DFT results

Q: What does r2SCAN give for Ca2 Ge3 P1 Pt4 in P-4m2?
A: The platinum 5d occupation number per atom is 9.0, the normalized first moment of the occupied Pt 5d projected density of states about E_F is -4.05 eV, the germanium 4s occupation number per atom is 1.5, the normalized first moment of the occupied Ge 4s projected density of states about E_F is -9.28 eV, the germanium 4p occupation number per atom is 3.0 and the normalized first moment of the occupied Ge 4p projected density of states about E_F is -4.00 eV.

Q: What does r2SCAN give for Ge2 Ho1 Pd2 in I4/mmm?
A: The average volume of holmium atoms by Bader partitioning is 16.8 Å3, the average volume of palladium atoms by Bader partitioning is 18.8 Å3 and the average volume of germanium atoms by Bader partitioning is 17.7 Å3.

Task: estimate the r2SCAN+rVV10 shifted to the HSE06 gap result for Br6 Ga1 In1 Tl2 in R-3.
Answer: theoretical E_onset − E_g 0.41 eV, optical absorption edge at 10 μm⁻¹ (direct transitions only) 2.48 eV, α_direct at λ = 589 nm 0.00 per μm and theoretical maximum power conversion efficiency of a 0.5 μm thick solar cell from direct absorption 10.8 %

Q: What does r2SCAN shifted to the HSE06 gap with spin–orbit coupling give for Bi2 Cs2 Hg1 K2 in R-3m?
A: The theoretical E_onset − E_g is 0.47 eV, the optical absorption edge at 10 μm⁻¹ (direct transitions only) is 1.70 eV, the α_direct at λ = 589 nm is 17 per μm and the theoretical maximum power conversion efficiency of a 0.5 μm thick solar cell from direct absorption is 17.8 %.

Task: estimate the r2SCAN+rVV10 result for Se12 V7 in C2/m.
Answer: NN V–Se separation 2.48 Å

Q: What does r2SCAN give for Ti3TaFe8 in R3m?
A: The Drude plasma energy ħΩ_p is 3.55 eV, the root-mean-square Fermi velocity is 3.23 ×10⁵ m/s, the electrical resistivity times electron MFP is 13.5 ×10⁻¹⁶ Ω m², the lowest free-carrier plasma energy is 3.39 eV, the maximum Drude plasma frequency is 3.63 eV and the best-axis ρλ is 12.9 ×10⁻¹⁶ Ω m².

Task: estimate the r2SCAN+rVV10 result for Tl3Ce3PaSe8 in R-3m.
Answer: total magnetic moment per atom 0.3 μ_B/atom

Q: What does r2SCAN give for Al4 Ba1 Ca1 in P-3m1?
A: The average Bader charge of Ba is 0.95 e, the average Bader charge of Ca is 1.30 e and the average Bader charge of Al is -0.56 e.